DFT results

With PBEsol, we obtain for a neutral missing iron atom ($\mathrm{v_{Fe}}$) (site 1 of 5) in MnFe$_8$Pt$_2$Pd in Pm, monoclinic (periodic cell with 24 atoms) (remark: not the ground state) an electronic DOS in a window of about ±0.4 eV centered on the Fermi energy of 1.165 states/eV per atom, a degree of spin polarisation around E$_F$ of -23.97 %, a total magnetic moment per cell of 47.28 μB and a largest single-site spin moment (m$_{max}$) of 2.890 μB.
With LDA, we obtain for Sc$_4$RhNi$_2$Zn in R$\bar{3}$m, rhombohedral an electronic DOS in a window of about ±0.4 eV centered on the Fermi energy of 0.701 states/eV per atom.
Calculations on W3Au in Pm-3n with HSE06 yield an electronic DOS in a window of about ±0.4 eV centered on the Fermi energy of 0.530 states/eV per atom.
Calculations on AuSn$_3$Te$_4$ in R3m, rhombohedral with r2SCAN+SOC yield an electronic DOS in a window of about ±0.4 eV centered on the Fermi energy of 0.350 states/eV per atom.
Calculations on a neutral O interstitial in Mg7In2 in P-31m (27-atom cell) with r2SCAN yield an electronic DOS in a window of about ±0.4 eV centered on the Fermi energy of 0.362 states/eV per atom.
With r2SCAN+D3(BJ), we obtain for a sodium-for-tungsten substitution ($\mathrm{Na_{W}}$) in WPt$_2$ in Immm, orthorhombic (1 out of 9) an electronic DOS in a window of about ±0.4 eV centered on the Fermi energy of 0.497 states/eV per atom.
Calculations on an iron-for-cobalt substitution ($\mathrm{Fe_{Co}}$) in TaNbRu$_5$Co in P4/mmm, tetragonal (1 out of 4) with HISS (remark: doubtful: the cell isn't fully relaxed) yield an electronic DOS in a window of about ±0.4 eV centered on the Fermi energy of 0.486 states/eV per atom, a degree of spin polarisation around E$_F$ of 12.07 %, a total magnetic moment per cell of 5.706 μB and a largest single-site spin moment (m$_{max}$) of 3.439 μB.
With r2SCAN+rVV10, we obtain for MnPd3PtZn3 in Pmmm an electronic DOS in a window of about ±0.4 eV centered on the Fermi energy of 0.237 states/eV per atom, a degree of spin polarisation around E$_F$ of -15.14 %, a largest single-site spin moment (m$_{max}$) of 4.194 μB and an enthalpy of mixing ΔH$_{mix}$ from the Pmmm end members MnPd$_4$Zn$_3$ and MnPt$_4$Zn$_3$ of -13.81 meV atom⁻¹.
Calculations on a neutral missing yttrium atom ($\mathrm{v_{Y}}$) in YZrN$_2$ in P4/mmm, tetragonal (periodic cell with 32 atoms) with LDA yield an electronic DOS in a window of about ±0.4 eV centered on the Fermi energy of 0.167 states/eV per atom.
Calculations on a neutral missing hafnium atom ($\mathrm{v_{Hf}}$) in HfInSe$_2$ in R3m, rhombohedral (periodic cell with 28 atoms) with AM05 yield an electronic DOS in a window of about ±0.4 eV centered on the Fermi energy of 0.276 states/eV per atom.
Calculations on a cobalt-for-titanium substitution ($\mathrm{Co_{Ti}}$) in B11 TiAu (1 out of 16) with BEEF-vdW yield an electronic DOS in a window of about ±0.4 eV centered on the Fermi energy of 0.727 states/eV per atom, a degree of spin polarisation around E$_F$ of 1.92 %, a total magnetic moment per cell of 2.122 μB and a largest single-site spin moment (m$_{max}$) of 1.485 μB.
Calculations on Hf6VSb2 in P31m with PBEsol yield an electronic DOS in a window of about ±0.4 eV centered on the Fermi energy of 0.772 states/eV per atom.